Simulation summary

GeSi4C5 (P3m1); GFN1-xTB (tight binding); transverse elastic wave velocity in the polycrystal 6.051 km s⁻¹; Θ_D (elastic) 884.3 K
La2YIn3Se6 (C2/m); DFT (PBEsol); transverse elastic wave velocity in the polycrystal 1.940 km s⁻¹; Θ_D (elastic) 208.8 K
intermetallic Y4RuNi3 (I4/mmm), I4/mmm atomic arrangement with 50% mixed pairs; SevenNet-l3i5 (machine-learned potential); transverse elastic wave velocity in the polycrystal 1.899 km s⁻¹; Θ_D (elastic) 236.0 K
tantalum iron arsenide TaFeAs (P-62m); DFT (PBEsol); transverse elastic wave velocity in the polycrystal 2.792 km s⁻¹; Θ_D (elastic) 389.8 K
intermetallic ZrPd6Ga (Cmmm), ordered Cmmm structure; PET-OMat-S (machine-learned potential); transverse elastic wave velocity in the polycrystal 2.293 km s⁻¹; Θ_D (elastic) 305.6 K
Ga2Al4AsP5 (P3m1); GAM; transverse elastic wave velocity in the polycrystal 4.094 km s⁻¹; Θ_D (elastic) 488.2 K
AlB4P3As2 (R3m); GFN1-xTB (tight binding); transverse elastic wave velocity in the polycrystal 4.682 km s⁻¹; Θ_D (elastic) 639.4 K
Cd2Mg2TeSe3 (Cm); PET-OMAD-S (machine-learned potential); transverse elastic wave velocity in the polycrystal 1.657 km s⁻¹; Θ_D (elastic) 181.7 K
cesium gold arsenide Cs2AuAs (Cmcm); DFT (PBEsol); transverse elastic wave velocity in the polycrystal 0.980 km s⁻¹; Θ_D (elastic) 99.99 K
Al2In3P4As (Imm2); r2SCAN meta-GGA; transverse elastic wave velocity in the polycrystal 3.082 km s⁻¹; Θ_D (elastic) 354.5 K
Cu2SiS2Te (Imm2); r2SCAN meta-GGA; transverse elastic wave velocity in the polycrystal 2.726 km s⁻¹; Θ_D (elastic) 333.2 K
intermetallic MnGaAl (P42/mmc); r2SCAN meta-GGA; transverse elastic wave velocity in the polycrystal 3.538 km s⁻¹; Θ_D (elastic) 460.6 K
intermetallic TiMnIrNi (P42/mmc); r2SCAN meta-GGA; transverse elastic wave velocity in the polycrystal 2.833 km s⁻¹; Θ_D (elastic) 395.8 K
calcium cobalt ruthenium germanide CaCoRuGe2 (C2); SevenNet-0 (machine-learned potential); transverse elastic wave velocity in the polycrystal 2.174 km s⁻¹; Θ_D (elastic) 279.9 K
intermetallic W2CoPt9 (P4/mmm); DFT (PBEsol); transverse elastic wave velocity in the polycrystal 2.327 km s⁻¹; Θ_D (elastic) 316.5 K
Sr2CdO2I2 (C2/m); DFT (PBEsol); transverse elastic wave velocity in the polycrystal 1.729 km s⁻¹; Θ_D (elastic) 196.2 K
intermetallic Pd5Ni (P-62m); DFT (PBEsol); transverse elastic wave velocity in the polycrystal 2.166 km s⁻¹; Θ_D (elastic) 301.5 K
strontium iridium rhodium oxide SrIrRhO6 (P-31c); MACE-MPA-0 (machine-learned potential); transverse elastic wave velocity in the polycrystal 2.230 km s⁻¹; Θ_D (elastic) 305.2 K
Hg2CdZn2Se2Te3 (P1), P1 atomic arrangement with 59% mixed pairs; PET-OMAD-S (machine-learned potential); transverse elastic wave velocity in the polycrystal 1.581 km s⁻¹; Θ_D (elastic) 171.4 K
Mo2RuNiSi2 (Ima2); MACE-MPA-0 (machine-learned potential); transverse elastic wave velocity in the polycrystal 2.859 km s⁻¹; Θ_D (elastic) 384.1 K
barium platinum oxide BaPtO3 (Cmcm); r2SCAN meta-GGA; transverse elastic wave velocity in the polycrystal 2.667 km s⁻¹; Θ_D (elastic) 370.7 K
intermetallic Ni4Cu3 (I4/mmm); DFT (PBEsol); transverse elastic wave velocity in the polycrystal 2.950 km s⁻¹; Θ_D (elastic) 445.8 K
TiCoGe (P-62m); r2SCAN meta-GGA (remark: doubtful: it relaxed to a cell whose proportions differ from the given one's by over 8%); transverse elastic wave velocity in the polycrystal 3.440 km s⁻¹; Θ_D (elastic) 475.4 K
intermetallic Fe3MnNi12 (P4/mmm); r2SCAN meta-GGA; transverse elastic wave velocity in the polycrystal 3.495 km s⁻¹; Θ_D (elastic) 522.1 K